{"compound": "NaFePt2O6 (sodium iron platinum oxide)", "space_group": "P21/m, #11", "method": "r2SCAN+U", "density [g/cm³]": 7.05, "energy above competing phases [meV/atom]": 68}
{"compound": "BaMgSi (barium magnesium silicide)", "space_group": "Cmc21, #36", "method": "r2SCAN", "density [g/cm³]": 3.68, "energy above competing phases [meV/atom]": 100, "cohesive energy [eV/atom]": 3.18, "lab value": "BaMgSi (anti-PbFCl type, P4/nmm): density = 3.81 g/cm³ (directly measured density)"}
{"compound": "CsScO2 (cesium scandium oxide)", "space_group": "Cmce, #64", "method": "r2SCAN", "density [g/cm³]": 3.93, "energy above competing phases [meV/atom]": 21, "cohesive energy [eV/atom]": 5.46}
{"compound": "LuAlF6 (lutetium aluminum fluoride)", "space_group": "R-3, #148", "method": "r2SCAN", "density [g/cm³]": 4.62, "energy above competing phases [meV/atom]": 29, "cohesive energy [eV/atom]": 5.75}
{"compound": "RbCo2Ni2As2 (rubidium cobalt nickel arsenide)", "space_group": "R-3m, #166", "method": "r2SCAN", "density [g/cm³]": 6.35, "cohesive energy [eV/atom]": 3.83, "states at Fermi level [per eV per atom]": 0.66}
{"compound": "Ca2P2S6", "space_group": "P21/c, #14", "method": "r2SCAN", "density [g/cm³]": 2.50, "energy above competing phases [meV/atom]": -126, "cohesive energy [eV/atom]": 4.11}
{"compound": "BaI2 (barium iodide)", "space_group": "P-62m, #189", "method": "PBE", "density [g/cm³]": 5.03, "energy above competing phases [meV/atom]": 15, "cohesive energy [eV/atom]": 3.32, "lab value": "BaI2 (Pnma): density = 5.15 g/cm³ (printed as specific gravity), cohesive energy = 237 kcal/mol, or 3.426 eV per atom"}
{"compound": "La2Ru2I", "space_group": "P63/mmc", "method": "r2SCAN+rVV10", "density [g/cm³]": 7.02, "energy above competing phases [meV/atom]": 8, "cohesive energy [eV/atom]": 5.32, "states at Fermi level [per eV per atom]": 0.49}
{"compound": "Sc2MnIr5B2", "space_group": "P4/mbm", "method": "PBE", "density [g/cm³]": 13.81, "energy above competing phases [meV/atom]": -53, "cohesive energy [eV/atom]": 6.87, "states at Fermi level [per eV per atom]": 0.31}
{"compound": "CrU2N3 (chromium uranium nitride)", "space_group": "Immm, #71", "method": "r2SCAN", "density [g/cm³]": 12.16, "energy above competing phases [meV/atom]": 27, "cohesive energy [eV/atom]": 6.16, "states at Fermi level [per eV per atom]": 0.69}
{"compound": "L12 FePd3", "method": "r2SCAN", "density [g/cm³]": 10.83, "energy above competing phases [meV/atom]": 2, "cohesive energy [eV/atom]": 4.40, "states at Fermi level [per eV per atom]": 0.46}
{"compound": "CuHgSbSe3", "space_group": "Cmc21, #36", "method": "r2SCAN+rVV10", "density [g/cm³]": 6.74, "energy above competing phases [meV/atom]": 73, "cohesive energy [eV/atom]": 2.81}